DFT results

crystal & symmetry & case & method & result \\
\hline
Li₂HgSnSe₄ & #121 & - & r2SCAN+rVV10 & bulk modulus 37 GPa \\
AcAg & Pm-3m & (110) surface & r²SCAN & work function 2.88 eV \\
MgIn2S4 & Fd-3m & - & r²SCAN & calculated band gap 2.20 eV \\
NaInGeSe4 & I-4 & - & r2SCAN+rVV10 & energy of formation -0.70 eV/atom \\
Rb₆PdGe₂(0001) surface & #166 & - & GGA-PBEsol & surface energy 0.14 J/m2 \\
MnP-type iridium monosilicide(010) surface & #62 & - & r²SCAN & surface energy 2.04 J/m2 \\
Hf2Si & I4/mcm & (332) surface & r²SCAN & work function 4.08 eV \\
MoGa₂(010) surface & #63 & slab: large & RPBE & adsorption energy of O by RPBE 0.53 eV; adsorption energy of H2O by RPBE -0.13 eV; adsorption energy of O less that of H2O by RPBE 0.66 eV \\
scandium digermanide(111) surface & #63 & - & the study of adsorption in HSE06 (starting from r2SCAN's structures) & adsorption energy of H by HSE06 0.04 eV; adsorption energy of S by HSE06 -1.38 eV; adsorption energy of H less that of S by HSE06 1.42 eV \\
awaruite (FeNi₃) & - & double counting: fixed, kelvin: 600 & r2SCAN+DMFT at 600 K with a fixed double counting, paramagnetic & paramagnet's gap by DMFT 0.0 eV; paramagnet's largest lasting local moment along one axis by DMFT 2.51 μB; largest instantaneous local moment along one axis by DMFT 2.75 μB \\
Sc₃AgN(130) surface & #74 & - & r²SCAN & work function 3.04 eV \\
Ge₂Sb₂Se₅ & #11 & - & r2SCAN+rVV10 & energy of formation -0.23 eV/atom \\